Simulation summary

We ran r2SCAN+rVV10 on a shorted metal-ferroelectric-metal structure of Pca2_1 ZrO$_{2}$(001) with Mo(110) as top and bottom electrodes (8 cation planes thick, bcc Mo strained to fit the film, abrupt single-domain model, polarization counted from cubic fluorite, with 1/2 O added for each outermost cation at its top interface, polarized away from the top interface) (remark: not checked against measurements) and found that its normal component of the zero-field polarization for the geometry of the film's central layers, measured from centrosymmetric cubic fluorite is 55.5 μC/cm2, its D-field in the middle of the film is 56.0 μC/cm2, its out-of-plane strain at the film centre with respect to bulk constrained to the same in-plane lattice is -0.1 % and its avg. out-of-plane polar cation–anion offset (bulk) is 0.29 Å.
We ran binary-encounter-Bethe (BEB) theory on G0W0 levels//ωB97X-D3(BJ) on gaseous BiS (name: bismuth monosulfide) (remark: not checked against measurements) and found that its total electron-impact ionization cross section Q$_{ion}$(8 eV) is 0.124 Å², its total electron-impact ionization cross section Q$_{ion}$(10 eV) is 0.662 Å², its total electron-impact ionization cross section Q$_{ion}$(12 eV) is 2.06 Å², its total electron-impact ionization cross section Q$_{ion}$(15 eV) is 4.02 Å², its total electron-impact ionization cross section Q$_{ion}$(20 eV) is 6.35 Å² and its total electron-impact ionization cross section Q$_{ion}$(30 eV) is 8.88 Å².
We ran r2SCAN+rVV10//rev-vdW-DF2 on the reaction Ir(Me-amd)(CO)2* → Ir(Me-amd)(CO)* + CO* on Ir(111) precovered with 7.4 Si per nm² (1.61 nm² cell, Me-amd: N,N'-dimethylacetamidinate) (remark: the same calculation in rev-vdW-DF2 missed its lab check on clean surfaces' barriers; the barrier may be far too high, as the path may not begin at the reactant's lowest pose; it binds differently on the clean surface) and found that its change in transition-state energy from the clean surface, with both energies relative to the gas is 2.28 eV.
When Ag impurity in titanium disilicide in Cmcm, #63 (rich limits from the elemental reference phases or the onset of spontaneous vacancy formation, neglecting secondary compound phases) is calculated with RPBE on r2SCAN geometries (remark: not checked against measurements), the activation energy for interstitial diffusion at equilibrium under Ti-rich conditions, referenced to the most stable site is 5.83 eV and the activation energy for interstitial diffusion at equilibrium under Si-rich conditions, referenced to the most stable site is 5.14 eV.